Calculated properties

Q: What does DFT (r2SCAN) give for interstitial C at the asymmetric 53° grain boundary (12 -10 -2 3)/(-4 -6 10 13) in hcp Ru (position 90 in the MLIP stability order of 123 sites (most stable = 1), coverage of 0.77 solute atoms per nm²) (remark: not checked against measurements)?
A: The segregation energy relative to the most stable bulk Ru site (negative = bound) is -0.16 eV.

Q: What does rev-vdW-DF2 give for the reaction CH3NCH* + O* → CH3NC* + OH* on Cu(111) (remark: this method missed its lab check)?
A: The activation barrier with respect to the separately adsorbed reactants is 0.64 eV.

Task: estimate the hybrid DFT (HSE06) result for Na substituting for C in 3C-silicon carbide (net charge +3, off-centre Na in the optimised geometry) (remark: from a small supercell, whose images affect the defect strongly).
Answer: distance r(Na–Si) to the 3 nearest Si atoms adjacent to Na or to its site before relaxation 2.33 angstrom, distance r(Na–C) to the 3 nearest C atoms adjacent to Na or to its site before relaxation 2.34 angstrom and sodium–silicon separation for the 4th closest Si in the combined coordination environment of Na and its unrelaxed site 2.89 angstrom

Q: What does PBE0-D3(BJ) give for the gas-phase reaction AlMe2(NHMe) → AlHMe2 + HN=CH2 (remark: not checked against measurements; the saddle lies below the separated products)?
A: The one-step enthalpy of the transition state relative to the reactants at 298 K is 161.6 kJ mol⁻¹ and the STS − S_reactants at 298 K and 1 bar, single step is -18 J/(mol K).